* Y2Be2ZrO7(110) slab [C2/c]: r²SCAN surface energy 0.86 J/m2